Simulation summary

compound	symmetry	functional	excess of the least direct gap over the band gap by DD-r2SCANH [eV]
Tl2Si4O9	P63/m	DD-r²SCANH with spin-orbit coupling	0.09
ZnInAsTe	Pmn21	DD-r²SCANH with spin-orbit coupling	0.00
LiIn2S3Cl	P4332	DD-r²SCANH with spin-orbit coupling	0.09
(CO2)(PF5)2	R-3m	DD-r²SCANH	0.00
Tl2TiO3	Pnma	DD-r²SCANH with spin-orbit coupling	0.04
RbLuO2	R-3m	DD-r²SCANH with spin-orbit coupling	0.22
ZnAlMoO4	R3m	DD-r²SCANH with spin-orbit coupling	0.03
BaGa2Te4	Cccm	DD-r²SCANH with spin-orbit coupling	0.29
CaYGaGeO6	Pc	DD-r²SCANH with spin-orbit coupling	0.13
calcium metagermanate perovskite	Pnma	DD-r²SCANH with spin-orbit coupling	0.07
Ba3(P2S6)S	P63	DD-r²SCANH with spin-orbit coupling	0.02
K2ZrSnTe4	P2/c	DD-r²SCANH with spin-orbit coupling	0.03
Sc2MoO6	P321	DD-r²SCANH with spin-orbit coupling	0.12
MgHfN2	R-3m	DD-r²SCANH with spin-orbit coupling	1.21
BaPbGaTaO6	F-43m	DD-r²SCANH with spin-orbit coupling	0.22
β-sulfuric anhydride	P21/c	DD-r²SCANH	0.07
MgBeSe2	I-42d	DD-r²SCANH with spin-orbit coupling	0.00
LiBa2BiSe	P63/mmc	DD-r²SCANH with spin-orbit coupling	0.69
Hg2Zn3Sn5P10	Fdd2	DD-r²SCANH with spin-orbit coupling	0.00
CaAl3SiN5	P21	DD-r²SCANH	0.10
Mg3SeS2	Immm	DD-r²SCANH with spin-orbit coupling	0.03
HgZnO2	R-3m	DD-r²SCANH with spin-orbit coupling	0.05